crystal, case, theory, remark, result
T-phase (P42/nmc) ZrO2 (112) film with 8 layers of metal ions and vacuum on both sides, "indices based on a 3.6 × 3.6 × 5.2 Å unit cell, F substituted for 3 O per 37 Å² on each face, 2 F per O removed", PBEsol on r2SCAN+rVV10 geometries, not checked against measurements; it may have no barrier to the lower form; only metastable, "surface energy γ (mean of both faces, relative to the crystal and free HF and H2O at 0 K) -1.05 J/m²; relative energy ΔE with the bulk m-phase (P21/c) and isolated HF and H2O at 0 K as reference states -224.0 meV per cation; reaction energy relative to the bare film per O replaced by 2 F, consuming HF and releasing H2O (negative if favorable) -2.031 eV; size of the vacuum-level shift from one face to the other 0.00 eV"
a free-standing (111) film of 5 cation layers cut from monoclinic (P21/c) HfO2, with 5 H2O taken up on each face per 49 Å² cell, one-shot HSE06 on r2SCAN+rVV10 orbitals and geometries, the same calculation in r2SCAN+rVV10 missed its lab check, "surface energy γ (mean of both faces, relative to the crystal and free H2O at 0 K) -0.28 J/m²; average adsorption energy E_ads per H2O molecule, referenced to the clean slab (negative if favourable) -0.991 eV"
M-phase (P21/c) Hf0.5Zr0.5O2 (111) film with 3 layers of metal ions and vacuum on both sides, "clean surfaces, Hf and Zr occupying alternate lattice planes", LDA on r2SCAN+rVV10 geometries, not checked against measurements, surface energy γ (mean of both faces) 1.56 J/m²; relative energy with the bulk monoclinic (P21/c) phase set to zero 796.0 meV per cation; size of the vacuum-level shift from one face to the other 0.00 eV